Simulation summary

Formula, Space group, System, Method, Specific surface energy [J m-2]
FeMn(110) slab, Pm3̄m, 7.8 Å film, MEAM (force field), 1.8